According to rev-vdW-DF2, β-Nb3Br8 (remark: open d shells are described poorly without a U) has a shortest Br-Nb distance of 2.572 Å and a shortest Nb-Nb distance of 2.870 Å.